ordered In0.25Ga0.75As0.25Sb0.75 (space group Pm); HSE06; V/N: 28.9 A^3/atom
AgHg2InS4 (space group I-42m); WC; V/N: 25.0 A^3/atom